Relaxed structures from a DFT study of C on Si's site near the interface of SiO2 on the polar faces of 4H-SiC

They can include metastable forms and reference structures, such as a clean host or a free molecule. Learned potentials proposed many of the starting structures, and made any amorphous part.

A periodic cell (C92H8O63Si119), relaxed in r2SCAN:
282
Lattice="11.0972 0 0 -0.4268 11.089 0 -0.8096 0.6209 25.9901" pbc="T T T"
C 4.06 4.636 0.491
C 4.937 1.632 0.639
C 3.171 7.625 0.626
C 7.959 1.042 0.734
C 0.972 5.299 0.723
C 6.159 6.863 0.697
C 8.279 9.027 0.701
C 2.319 10.559 0.75
C 10.851 0.113 0.753
C 1.886 2.38 0.751
C 10.014 3.048 0.775
C 7.031 3.889 0.774
C 9.184 6.065 0.803
C 0.184 8.288 0.798
C 5.304 9.814 0.775
Si 3.627 2.897 1.222
Si 2.753 5.851 1.165
Si 6.595 2.175 1.348
Si 5.736 5.129 1.288
Si 7.854 7.32 1.347
Si 4.877 8.084 1.33
Si 1.895 8.818 1.338
Si 7.033 10.32 1.266
Si 1.459 0.66 1.371
Si 0.604 3.576 1.377
Si 8.736 4.316 1.381
Si -0.226 6.583 1.428
Si 9.984 9.5 1.373
Si 4.034 11.042 1.355
Si 9.632 1.364 1.488
C 2.745 5.84 3.122
C 6.588 2.149 3.235
C 3.615 2.896 3.156
C 5.722 5.109 3.191
C 7.871 7.316 3.23
C 4.873 8.07 3.214
C 1.9 8.803 3.228
C 7.028 10.31 3.188
C 4.03 11.034 3.237
C 1.463 0.666 3.254
C 9.596 1.385 3.325
C 0.613 3.606 3.257
C 8.73 4.354 3.256
C -0.228 6.569 3.284
C 9.995 9.52 3.255
Si 5.303 3.385 3.841
Si 2.334 4.122 3.817
Si 4.442 6.339 3.821
Si 1.49 7.069 3.848
Si 6.586 8.569 3.835
Si 6.165 0.427 3.861
Si 3.179 1.176 3.852
Si 0.204 1.892 3.916
Si 8.292 2.631 3.888
Si 10.438 4.841 3.888
Si 7.432 5.592 3.852
Si 9.575 7.803 3.885
Si 3.601 9.304 3.863
Si 0.613 10.024 3.877
Si 8.719 10.749 3.896
C 5.302 3.379 5.744
C 2.332 4.122 5.731
C 7.431 5.593 5.746
C 4.443 6.34 5.728
C 1.482 7.07 5.746
C 6.579 8.563 5.737
C 6.159 0.415 5.756
C 3.174 1.169 5.758
C 0.189 1.892 5.792
C 8.286 2.629 5.77
C 10.43 4.846 5.769
C 9.572 7.805 5.769
C 3.597 9.3 5.76
C 0.61 10.027 5.773
C 8.712 10.752 5.779
Si 1.47 0.665 6.404
Si 9.567 1.392 6.389
Si 6.575 2.137 6.382
Si 3.601 2.89 6.387
Si 0.627 3.624 6.38
Si 8.714 4.359 6.377
Si 5.718 5.109 6.364
Si 2.751 5.841 6.383
Si -0.23 6.577 6.371
Si 7.851 7.325 6.368
Si 4.874 8.063 6.375
Si 1.895 8.795 6.39
Si 9.998 9.529 6.401
Si 7.003 10.275 6.401
Si 4.026 11.022 6.394
C -0.233 6.582 8.247
C 7.843 7.331 8.248
C 1.464 0.668 8.295
C 9.56 1.389 8.264
C 6.567 2.128 8.269
C 3.599 2.883 8.288
C 0.625 3.623 8.258
C 8.711 4.357 8.258
C 5.711 5.111 8.25
C 2.742 5.839 8.283
C 4.872 8.06 8.272
C 1.891 8.796 8.281
C 9.994 9.534 8.288
C 6.997 10.277 8.296
C 4.021 11.016 8.293
Si 9.143 6.113 8.838
Si 7.857 0.915 8.927
Si 4.868 1.648 8.943
Si 1.893 2.399 8.928
Si 10.019 3.105 8.858
Si 6.971 3.86 8.857
Si 4.02 4.606 8.923
Si 1.029 5.343 8.906
Si 6.145 6.827 8.907
Si 3.172 7.567 8.921
Si 0.181 8.299 8.908
Si 8.28 9.044 8.916
Si 5.291 9.777 8.937
Si 2.315 10.521 8.924
Si -0.68 11.265 8.915
C 10.022 3.094 10.72
C 6.953 3.854 10.716
C 9.136 6.12 10.688
C 7.856 0.918 10.842
C 1.888 2.408 10.837
C 4.019 4.608 10.831
C 1.016 5.338 10.804
C 6.142 6.825 10.815
C 3.17 7.568 10.824
C 0.173 8.294 10.8
C 8.275 9.042 10.814
C 5.287 9.77 10.849
C 2.308 10.522 10.814
C -0.687 11.274 10.809
C 4.863 1.646 10.871
Si 8.706 4.356 11.124
Si 1.453 0.673 11.422
Si 5.737 5.1 11.443
Si 2.725 5.841 11.43
Si -0.281 6.559 11.406
Si 7.859 7.297 11.415
Si 1.876 8.797 11.435
Si 9.995 9.542 11.411
Si 9.566 1.424 11.466
Si 6.584 2.162 11.466
Si 3.587 2.897 11.498
Si 0.577 3.62 11.458
Si 4.871 8.043 11.507
Si 6.996 10.272 11.462
Si 4.004 10.995 11.491
C 8.704 4.345 12.849
C 1.458 0.676 13.281
C 2.71 5.846 13.285
C -0.314 6.534 13.311
C 7.874 7.269 13.315
C 1.857 8.794 13.314
C 9.997 9.559 13.282
C 9.562 1.45 13.444
C 6.596 2.177 13.412
C 0.535 3.616 13.406
C 5.767 5.1 13.367
C 6.993 10.269 13.353
C 4.003 10.984 13.411
C 3.569 2.916 13.467
C 4.877 8.021 13.474
Si 7.612 5.44 13.849
Si 8.342 2.881 13.904
Si 10.177 4.792 13.866
Si 1.397 7.057 13.897
Si 9.574 7.815 13.865
Si 0.6 10.044 13.912
Si 8.707 10.777 13.942
Si 6.149 0.42 13.99
Si 3.144 1.143 13.974
Si 0.206 1.872 14.01
Si 5.317 3.411 13.956
Si 2.223 4.193 14.004
Si 4.4 6.258 14.028
Si 6.629 8.512 14.004
Si 3.538 9.226 14.051
C 8.722 4.404 15.171
H 1.3 7.094 15.355
O 9.533 7.955 15.497
O 6.055 0.431 15.614
O 2.954 1.041 15.608
O 2.047 4.456 15.611
O 4.198 5.936 15.607
O 6.986 8.565 15.636
O 0.66 10.224 15.559
O 8.719 10.535 15.576
O 0.421 1.663 15.672
O 5.666 3.561 15.654
O 3.326 9.046 15.673
Si 8.491 9.024 16.147
Si 1.531 0.557 16.246
H 8.722 4.437 16.256
C 5.346 4.212 16.699
Si 2.874 5.27 16.774
H 10.438 1.744 17.121
Si 3.154 8.316 17.123
Si 6.26 0.753 17.17
O 4.167 4.166 17.201
O 2.548 6.828 17.17
O 7.465 1.823 17.306
O 6.267 4.763 17.417
O 4.652 8.255 17.721
O 8.794 9.002 17.711
O 1.669 0.436 17.849
O 4.925 1.466 17.78
O 6.171 10.452 17.931
O 10.026 1.495 17.962
O 2.037 4.678 18.141
O 2.192 9.168 18.109
Si 8.634 2.155 18.378
O 8.777 3.78 18.492
O 8.994 6.496 18.627
Si 5.648 9.091 18.649
Si 8.451 8.002 18.926
Si 1.529 10.359 18.972
Si 5.838 4.948 19.105
O 6.84 8.076 19.052
Si 4.554 2.165 19.203
H 4.8 5.957 19.248
O 3.006 2.552 19.359
Si 8.71 5.105 19.418
O 5.449 3.463 19.527
Si 2.033 3.85 19.505
O 0.114 10.033 19.674
O 8.158 1.484 19.774
O 0.549 3.311 19.93
O 7.173 5.3 19.912
O 4.874 9.516 19.989
O 2.545 10.688 20.22
O 5.042 1.117 20.314
O 9.13 8.548 20.27
O 9.69 4.911 20.676
Si 4.106 10.731 20.705
O 2.547 4.738 20.81
Si -0.965 9.687 20.823
Si -0.455 3.68 21.16
Si 8.727 1.189 21.257
O 9.245 10.96 21.283
O 9.698 2.451 21.606
O 1.085 6.733 21.724
Si 1.726 5.283 22.1
O -0.21 9.04 22.101
O 7.421 0.998 22.23
O 4.612 10.643 22.242
O 0.488 4.236 22.373
Si 0.218 7.634 22.753
Si 5.686 11.554 23.07
O 9.991 6.782 23.189
O 2.568 5.524 23.466
O 5.238 1.586 23.808
O 8.84 4.46 24.09
O 1.155 7.894 24.054
O 4.117 3.704 24.221
O 9.738 2.022 24.289
O 5.097 5.995 24.308
O 3.94 8.182 24.269
O 6.676 8.263 24.276
O 2.381 10.109 24.324
O 8.739 10.352 24.334
O 6.211 10.695 24.321
O 0.009 11.262 24.322
O 2.643 1.577 24.357
Si 9.6 5.876 24.463
Si 3.689 5.184 24.59
Si 4.093 2.206 24.741
Si 5.327 7.518 24.821
Si 2.445 8.557 24.768
Si 7.335 9.674 24.84
Si 1.507 11.322 24.896
Si 9.637 11.627 24.877
Si 8.794 3.121 25.037
O 7.435 2.153 25.326
O -0.089 5.657 25.283
O 8.556 6.767 25.342
H 0.992 3.012 25.646
H 6.25 4.493 25.67
H -0.647 8.864 25.693
H 4.463 10.444 25.672

A periodic cell (C92H8O63Si119, charge +3, net moment 1 μB), relaxed in r2SCAN:
282
Lattice="11.0972 0 0 -0.4268 11.089 0 -0.8096 0.6209 25.9901" pbc="T T T"
C 4.046 4.643 0.498
C 4.924 1.643 0.64
C 3.169 7.637 0.615
C 10.849 0.12 0.749
C 7.958 1.05 0.716
C 1.879 2.392 0.749
C 0.947 5.29 0.691
C 6.164 6.867 0.689
C 8.28 9.036 0.69
C 2.315 10.574 0.745
C 10.003 3.05 0.768
C 7.019 3.893 0.764
C 9.196 6.052 0.767
C 0.188 8.301 0.789
C 5.3 9.825 0.77
Si 3.618 2.91 1.227
Si 2.755 5.88 1.168
Si 6.578 2.181 1.34
Si 5.725 5.141 1.286
Si 4.874 8.1 1.324
Si 1.901 8.841 1.335
Si 7.023 10.334 1.257
Si 1.453 0.67 1.369
Si 0.585 3.573 1.381
Si 8.725 4.308 1.378
Si -0.224 6.628 1.444
Si 7.842 7.355 1.351
Si 9.977 9.519 1.37
Si 4.026 11.056 1.352
Si 9.626 1.368 1.487
C 2.74 5.851 3.119
C 6.591 2.156 3.228
C 3.614 2.905 3.159
C 5.722 5.117 3.188
C 7.878 7.323 3.225
C 4.875 8.078 3.209
C 1.902 8.815 3.225
C 7.032 10.318 3.182
C 4.032 11.043 3.235
C 1.464 0.678 3.254
C 9.598 1.395 3.324
C 0.612 3.617 3.256
C 8.73 4.364 3.25
C -0.227 6.579 3.28
C 9.999 9.53 3.253
Si 5.302 3.394 3.839
Si 2.334 4.133 3.818
Si 4.443 6.35 3.82
Si 6.584 8.583 3.833
Si 6.164 0.436 3.858
Si 3.179 1.187 3.853
Si 0.204 1.902 3.918
Si 8.291 2.639 3.885
Si 10.436 4.85 3.887
Si 7.43 5.6 3.85
Si 1.497 7.089 3.852
Si 9.575 7.822 3.891
Si 3.603 9.319 3.863
Si 0.616 10.039 3.878
Si 8.72 10.762 3.896
C 5.309 3.386 5.741
C 2.339 4.132 5.733
C 7.438 5.603 5.743
C 4.449 6.349 5.726
C 1.49 7.081 5.746
C 6.588 8.572 5.733
C 6.168 0.422 5.754
C 3.182 1.178 5.759
C 0.197 1.904 5.795
C 8.293 2.639 5.768
C 10.438 4.857 5.767
C 9.582 7.815 5.77
C 3.605 9.31 5.759
C 0.62 10.037 5.774
C 8.721 10.762 5.78
Si 1.481 0.674 6.406
Si 9.576 1.403 6.391
Si 6.583 2.142 6.38
Si 3.611 2.896 6.388
Si 0.635 3.634 6.384
Si 8.724 4.367 6.374
Si 5.727 5.115 6.362
Si 2.76 5.848 6.384
Si -0.218 6.584 6.375
Si 7.863 7.332 6.366
Si 4.883 8.072 6.373
Si 1.907 8.805 6.393
Si 10.011 9.539 6.403
Si 7.014 10.284 6.401
Si 4.036 11.031 6.394
C 5.723 5.12 8.248
C 7.859 7.341 8.243
C 1.476 0.679 8.297
C 9.571 1.4 8.269
C 6.577 2.134 8.266
C 3.61 2.893 8.29
C 0.64 3.637 8.268
C 8.726 4.367 8.255
C 2.757 5.851 8.284
C -0.215 6.59 8.252
C 4.884 8.071 8.27
C 1.905 8.804 8.284
C 10.008 9.545 8.288
C 7.01 10.288 8.296
C 4.033 11.028 8.294
Si 6.988 3.862 8.849
Si 9.162 6.123 8.837
Si 7.87 0.923 8.935
Si 1.91 2.405 8.937
Si 10.034 3.115 8.866
Si 4.033 4.613 8.929
Si 1.054 5.354 8.924
Si 6.163 6.837 8.901
Si 3.191 7.572 8.93
Si 0.2 8.307 8.913
Si 8.297 9.052 8.916
Si 5.308 9.785 8.938
Si 2.332 10.528 8.927
Si -0.663 11.273 8.922
Si 4.883 1.656 8.953
C 10.048 3.101 10.735
C 6.977 3.856 10.701
C 9.159 6.131 10.687
C 7.869 0.933 10.849
C 1.904 2.419 10.84
C 4.035 4.618 10.834
C 1.05 5.351 10.832
C 6.164 6.838 10.798
C 3.192 7.576 10.836
C 0.192 8.303 10.802
C 8.292 9.053 10.809
C 5.304 9.784 10.845
C 2.323 10.532 10.813
C -0.674 11.286 10.811
C 4.876 1.659 10.882
Si 8.709 4.38 11.123
Si 1.464 0.688 11.433
Si 5.761 5.108 11.413
Si -0.263 6.573 11.424
Si 7.873 7.314 11.417
Si 1.89 8.811 11.446
Si 10.006 9.555 11.422
Si 9.575 1.437 11.49
Si 6.593 2.181 11.495
Si 3.596 2.915 11.527
Si 0.597 3.635 11.485
Si 2.759 5.857 11.481
Si 4.895 8.061 11.507
Si 7.011 10.288 11.47
Si 4.014 11.008 11.504
C 8.758 4.322 12.847
C 1.478 0.681 13.281
C 5.832 5.081 13.282
C -0.28 6.536 13.32
C 7.91 7.266 13.307
C 1.883 8.799 13.314
C 10.02 9.561 13.283
C 7.021 10.278 13.349
C 6.608 2.192 13.441
C 0.566 3.625 13.42
C 2.789 5.859 13.377
C 4.019 10.981 13.41
C 9.584 1.453 13.452
C 3.583 2.929 13.478
C 4.924 8.033 13.463
Si 7.635 5.445 13.847
Si 8.35 2.886 13.933
Si 10.198 4.801 13.889
Si 1.422 7.08 13.936
Si 9.599 7.823 13.887
Si 0.617 10.054 13.921
Si 6.16 0.429 14.003
Si 3.162 1.155 13.992
Si 0.225 1.879 14.033
Si 5.327 3.452 14.026
Si 4.556 6.262 13.991
Si 6.664 8.53 14.015
Si 8.726 10.783 13.966
Si 2.238 4.202 14.063
Si 3.557 9.225 14.072
C 8.717 4.424 15.171
H 1.256 7.159 15.38
O 9.549 7.962 15.508
O 6.038 0.394 15.603
O 2.958 1.036 15.612
O 4.782 6.005 15.617
O 7.009 8.57 15.631
O 0.671 10.225 15.557
O 8.741 10.534 15.587
O 0.439 1.671 15.678
O 5.456 3.755 15.651
O 1.963 4.504 15.656
O 3.335 8.98 15.675
Si 8.504 9.027 16.179
Si 1.538 0.553 16.262
H 8.684 4.473 16.255
C 5.109 4.875 16.419
Si 2.506 5.162 17.047
H 10.402 1.739 17.144
O 2.531 6.767 17.059
Si 3.118 8.276 17.145
Si 6.22 0.715 17.17
O 4.01 4.535 17.192
O 7.409 1.798 17.294
O 6.116 5.198 17.286
O 8.798 8.994 17.734
O 4.839 1.33 17.761
O 4.584 8.225 17.789
O 6.172 10.395 17.875
O 1.235 11.51 17.852
O 9.967 1.46 17.959
O 2.097 9.104 18.081
O 1.686 4.625 18.318
Si 8.578 2.154 18.36
O 8.755 3.776 18.408
O 9.006 6.491 18.627
Si 5.635 9.076 18.658
Si 5.772 5.009 18.936
Si 8.434 7.98 18.941
O 6.822 8.056 19.044
Si 1.494 10.325 18.964
Si 4.542 2.173 19.121
O 5.479 3.455 19.235
O 2.986 2.579 19.293
Si 8.652 5.082 19.366
H 4.712 5.903 19.387
Si 1.918 3.726 19.655
O 0.077 10.026 19.662
O 8.111 1.515 19.774
O 7.112 5.287 19.799
O 4.908 9.584 19.992
O 0.491 3.115 20.118
O 2.533 10.666 20.177
O 4.982 1.189 20.32
O 9.096 8.54 20.291
O 9.627 4.853 20.634
Si 4.083 10.778 20.677
Si 10.089 9.699 20.81
O 2.454 4.646 20.908
Si -0.57 3.644 21.239
Si 8.655 1.181 21.254
O 9.205 10.975 21.265
O 9.557 2.454 21.715
O 1.063 6.734 21.739
O -0.23 9.074 22.096
O 7.357 0.954 22.224
Si 1.63 5.267 22.159
O 4.522 10.672 22.236
O 0.346 4.28 22.448
Si 0.201 7.674 22.734
Si 5.627 11.533 23.06
O 9.966 6.822 23.181
O 2.481 5.508 23.527
O 5.227 1.569 23.852
O 1.136 7.931 24.047
O 8.811 4.475 24.095
O 4.115 3.715 24.225
O 9.755 2.04 24.309
O 5.066 5.999 24.307
O 3.943 8.204 24.265
O 6.7 8.233 24.287
O 2.396 10.135 24.331
O 8.717 10.372 24.329
O 6.159 10.652 24.305
O -0.001 11.247 24.324
O 2.61 1.609 24.364
Si 9.581 5.885 24.414
Si 3.661 5.186 24.583
Si 4.071 2.215 24.733
Si 2.441 8.577 24.74
Si 5.32 7.521 24.798
Si 7.319 9.676 24.814
Si 1.499 11.336 24.882
Si 9.631 11.631 24.863
Si 8.785 3.124 25.024
O 7.433 2.144 25.323
O -0.122 5.729 25.291
O 8.576 6.782 25.36
H 0.987 3.025 25.643
H 6.237 4.497 25.659
H -0.642 8.871 25.684
H 4.459 10.456 25.667

A periodic cell (C92H8O63Si119, charge +4), relaxed in r2SCAN:
282
Lattice="11.0972 0 0 -0.4268 11.089 0 -0.8096 0.6209 25.9901" pbc="T T T"
C 4.044 4.642 0.494
C 4.923 1.643 0.636
C 3.17 7.638 0.609
C 10.849 0.12 0.743
C 7.962 1.052 0.702
C 1.879 2.394 0.744
C 0.943 5.285 0.675
C 6.165 6.867 0.684
C 8.282 9.038 0.686
C 2.315 10.576 0.739
C 10.001 3.049 0.76
C 7.016 3.891 0.76
C 9.205 6.049 0.754
C 0.191 8.303 0.783
C 5.299 9.826 0.764
Si 3.615 2.913 1.227
Si 2.755 5.887 1.167
Si 6.57 2.184 1.34
Si 5.721 5.144 1.286
Si 4.871 8.104 1.323
Si 1.903 8.846 1.333
Si 7.017 10.337 1.255
Si 1.451 0.672 1.367
Si 0.579 3.573 1.38
Si 8.72 4.309 1.377
Si -0.228 6.64 1.446
Si 7.835 7.364 1.352
Si 9.975 9.524 1.37
Si 4.022 11.059 1.35
Si 9.626 1.37 1.487
C 2.738 5.851 3.115
C 6.592 2.154 3.224
C 3.613 2.905 3.156
C 8.729 4.365 3.247
C 5.721 5.117 3.186
C 7.88 7.322 3.222
C 4.876 8.078 3.206
C 1.903 8.816 3.222
C 7.034 10.319 3.178
C 4.032 11.042 3.232
C 1.464 0.679 3.25
C 9.598 1.396 3.321
C 0.61 3.618 3.252
C -0.226 6.579 3.276
C 10 9.53 3.25
Si 5.299 3.395 3.839
Si 2.333 4.134 3.818
Si 4.442 6.352 3.822
Si 6.581 8.586 3.835
Si 6.162 0.437 3.861
Si 3.178 1.188 3.854
Si 0.204 1.903 3.92
Si 8.291 2.64 3.887
Si 10.434 4.851 3.888
Si 7.428 5.601 3.852
Si 1.498 7.092 3.854
Si 9.574 7.826 3.894
Si 3.602 9.321 3.865
Si 0.616 10.042 3.88
Si 8.719 10.764 3.897
C 5.308 3.387 5.739
C 2.336 4.132 5.732
C 7.436 5.604 5.742
C 4.447 6.35 5.723
C 1.488 7.082 5.745
C 6.587 8.573 5.731
C 6.167 0.423 5.753
C 3.181 1.178 5.757
C 0.196 1.906 5.794
C 8.292 2.641 5.768
C 10.436 4.859 5.766
C 9.581 7.816 5.77
C 3.604 9.311 5.757
C 0.619 10.038 5.773
C 8.72 10.763 5.779
Si 1.48 0.675 6.407
Si 9.575 1.405 6.392
Si 6.582 2.143 6.381
Si 3.609 2.897 6.388
Si 0.633 3.636 6.385
Si 8.722 4.369 6.375
Si 5.725 5.115 6.362
Si 2.758 5.849 6.385
Si -0.219 6.585 6.376
Si 7.861 7.333 6.366
Si 4.881 8.072 6.374
Si 1.905 8.806 6.394
Si 10.01 9.541 6.404
Si 7.013 10.285 6.401
Si 4.035 11.031 6.395
C 5.722 5.12 8.247
C 7.858 7.342 8.242
C 1.475 0.679 8.297
C 9.57 1.401 8.272
C 6.576 2.134 8.267
C 3.609 2.894 8.29
C 0.638 3.638 8.271
C 8.724 4.368 8.256
C 2.756 5.851 8.284
C -0.216 6.591 8.253
C 4.884 8.071 8.269
C 1.905 8.805 8.284
C 10.008 9.545 8.288
C 7.01 10.288 8.295
C 4.033 11.028 8.294
Si 6.985 3.863 8.847
Si 9.161 6.125 8.836
Si 7.869 0.924 8.935
Si 1.909 2.406 8.937
Si 10.031 3.118 8.867
Si 4.031 4.614 8.928
Si 1.053 5.355 8.925
Si 6.162 6.838 8.899
Si 3.19 7.572 8.929
Si 0.2 8.308 8.913
Si 8.296 9.053 8.915
Si 5.307 9.785 8.937
Si 2.331 10.528 8.926
Si -0.663 11.274 8.922
Si 4.881 1.656 8.952
C 10.047 3.101 10.743
C 6.975 3.856 10.701
C 9.158 6.132 10.687
C 7.868 0.933 10.85
C 1.903 2.419 10.841
C 4.034 4.619 10.834
C 1.05 5.351 10.833
C 6.163 6.838 10.796
C 3.192 7.576 10.836
C 0.191 8.303 10.802
C 8.291 9.054 10.809
C 5.304 9.784 10.845
C 2.323 10.531 10.812
C -0.674 11.287 10.812
C 4.875 1.659 10.882
Si 8.7 4.388 11.121
Si 1.463 0.689 11.435
Si 5.757 5.111 11.411
Si -0.265 6.574 11.426
Si 7.869 7.317 11.415
Si 1.888 8.812 11.448
Si 10.004 9.556 11.424
Si 9.574 1.435 11.496
Si 6.591 2.181 11.496
Si 3.595 2.916 11.529
Si 0.598 3.636 11.491
Si 2.758 5.858 11.483
Si 4.893 8.062 11.507
Si 7.01 10.289 11.472
Si 4.013 11.009 11.505
C 8.772 4.307 12.847
C 1.481 0.679 13.282
C 5.838 5.077 13.281
C -0.278 6.533 13.321
C 7.913 7.26 13.304
C 1.884 8.796 13.315
C 10.022 9.558 13.284
C 7.022 10.274 13.349
C 6.611 2.189 13.441
C 0.57 3.622 13.423
C 2.792 5.857 13.379
C 4.021 10.978 13.41
C 9.587 1.448 13.456
C 3.586 2.927 13.479
C 4.927 8.03 13.461
Si 8.349 2.882 13.94
Si 10.202 4.801 13.895
Si 7.631 5.448 13.852
Si 1.421 7.08 13.943
Si 9.599 7.822 13.892
Si 0.617 10.054 13.928
Si 6.16 0.428 14.009
Si 3.162 1.155 13.998
Si 0.226 1.878 14.042
Si 5.328 3.45 14.034
Si 4.555 6.262 13.997
Si 6.663 8.53 14.021
Si 8.726 10.78 13.974
Si 2.239 4.202 14.072
Si 3.556 9.225 14.078
C 8.712 4.427 15.167
H 1.254 7.159 15.387
O 9.549 7.959 15.51
O 6.035 0.393 15.606
O 2.96 1.034 15.616
O 4.789 6.004 15.617
O 7.012 8.565 15.632
O 0.672 10.225 15.56
O 8.741 10.53 15.591
O 0.444 1.671 15.682
O 5.465 3.755 15.654
O 1.96 4.505 15.661
O 3.338 8.975 15.677
Si 8.505 9.024 16.188
Si 1.541 0.552 16.27
H 8.674 4.48 16.251
C 5.113 4.874 16.427
Si 2.507 5.16 17.054
O 2.534 6.765 17.057
Si 6.225 0.71 17.176
H 10.417 1.757 17.168
O 4.011 4.531 17.188
Si 3.12 8.274 17.151
O 7.415 1.793 17.289
O 6.116 5.197 17.291
O 8.802 8.991 17.74
O 4.845 1.321 17.77
O 4.586 8.223 17.793
O 6.181 10.386 17.87
O 1.238 11.511 17.858
O 9.97 1.46 17.969
O 2.095 9.103 18.08
O 1.688 4.623 18.323
Si 8.578 2.154 18.36
O 8.754 3.777 18.4
O 9.009 6.489 18.626
Si 5.64 9.073 18.66
Si 5.775 5.006 18.945
Si 8.436 7.975 18.947
O 6.824 8.05 19.046
Si 1.494 10.322 18.968
Si 4.546 2.17 19.128
O 5.483 3.452 19.235
O 2.99 2.577 19.292
Si 8.655 5.08 19.364
H 4.712 5.899 19.393
Si 1.922 3.721 19.658
O 0.075 10.025 19.66
O 8.105 1.52 19.775
O 7.116 5.285 19.804
O 4.915 9.587 19.992
O 0.495 3.108 20.123
O 2.533 10.659 20.181
O 4.979 1.19 20.332
O 9.097 8.535 20.297
O 9.631 4.849 20.631
Si 4.083 10.775 20.678
Si 10.087 9.701 20.808
O 2.456 4.641 20.912
Si -0.569 3.641 21.238
Si 8.654 1.182 21.251
O 9.202 10.975 21.263
O 9.556 2.453 21.718
O 1.066 6.735 21.737
O -0.228 9.082 22.096
O 7.358 0.953 22.228
Si 1.627 5.266 22.155
O 4.521 10.665 22.24
O 0.342 4.284 22.451
Si 0.204 7.679 22.724
Si 5.627 11.529 23.053
O 9.965 6.827 23.172
O 2.475 5.507 23.529
O 5.229 1.562 23.855
O 1.135 7.933 24.044
O 8.807 4.475 24.09
O 4.123 3.716 24.224
O 9.748 2.035 24.306
O 5.067 5.999 24.305
O 3.946 8.206 24.261
O 6.709 8.226 24.288
O 2.402 10.139 24.329
O 8.721 10.365 24.326
O 6.159 10.648 24.304
O 0 11.246 24.318
O 2.607 1.615 24.361
Si 9.578 5.885 24.394
Si 3.661 5.186 24.573
Si 4.071 2.215 24.724
Si 2.443 8.579 24.729
Si 5.322 7.521 24.789
Si 7.32 9.675 24.805
Si 1.501 11.338 24.872
Si 9.633 11.626 24.853
Si 8.784 3.123 25.015
O 7.427 2.143 25.322
O -0.128 5.745 25.289
O 8.582 6.779 25.358
H 0.987 3.028 25.638
H 6.235 4.494 25.654
H -0.639 8.871 25.678
H 4.46 10.457 25.661
